According to DFT-r2SCAN, orthorhombic ordered WSe0.5S1.5 in Pnma, No. 62 has a calculated band gap of 1.3 eV.
At the DFT-HSE06 level, monoclinic LiCuGa2O4 in Pc, No. 7 shows a calculated band gap of 1.6 eV.
According to DFT-HSE06, Cs2NaTaTe4 in C2/c has a calculated band gap of 2.2 eV.
At the DFT-HSE06 level, KB4CN3 in P63/mmc shows a calculated band gap of 2.5 eV.
According to revTPSS, Mo3Pd3C in C2/m has a calculated band gap of 0.0 eV.
At the DFT-HSE06 level, orthorhombic SrCu10MnSb4S13 in Fmm2, No. 42 shows a calculated band gap of 1.6 eV.
At the DFT-HSE06 level, monoclinic Li59AuNb12O60 in P2/m, No. 10 shows a calculated band gap of 3.3 eV.
According to DFT-r2SCAN, cubic Ba4Nb6O19 in I23, No. 197 has a calculated band gap of 1.8 eV.
At the DFT-HSE06 level, Sr4Ru2O9 in P321 shows a calculated band gap of 2.7 eV.
According to DFT-HSE06, cubic SiTe2 (silicon ditelluride) in I213, No. 199 has a calculated band gap of 2.1 eV.
At the DD-RSH-CAM with spin-orbit coupling level, trigonal Y6O6(CN2)2Se in P-3m1, No. 164 shows a calculated band gap of 4.0 eV.
At the DFT-HSE06 level, CeTe2O6 in Pbcn shows a calculated band gap of 2.5 eV.
At the DFT-r2SCAN level, trigonal BaIr2O6 in P-31m, No. 162 shows a calculated band gap of 0.0 eV.
At the DFT-HSE06 level, orthorhombic Ru2SnTe in Pmn21, No. 31 shows a calculated band gap of 0.0 eV.
At the an optimally tuned hybrid with spin-orbit coupling level, orthorhombic CdBe4Te5 in Cmc21, No. 36 shows a calculated band gap of 2.8 eV.
According to DFT-HSE06, cubic Cs3TeF in Pm-3m, No. 221 has a calculated band gap of 3.2 eV.
At the DFT-HSE06 level, Li4MgSiTe4I2 in C222 shows a calculated band gap of 2.2 eV.
At the DFT-r2SCAN level, trigonal TiRhZn in P-3m1, No. 164 shows a calculated band gap of 0.0 eV.
According to DFT-HSE06, orthorhombic Cs2GeSb2 in Ibam, No. 72 has a calculated band gap of 1.0 eV.
At the G0W0 with spin-orbit coupling level, zircon-type ZrSiO4 shows a calculated band gap of 7.3 eV. Experiment gives it a band gap of 6.5 eV (body-centred tetragonal, approximate).
At the DFT-HSE06 level, tetragonal Ba2CaSi2O5Br4 in P4212, No. 90 shows a calculated band gap of 5.4 eV.
At the DFT-r2SCAN level, monoclinic Ba2Ca3Si2N6 in C2/m, No. 12 shows a calculated band gap of 2.0 eV.
According to DFT-r2SCAN, tetragonal Mn2Ga3 in P4/m, No. 83 has a calculated band gap of 0.0 eV.
According to r2SCANh, triclinic Zn12TlSn12As6P17 in P1, No. 1 has a calculated band gap of 0.7 eV.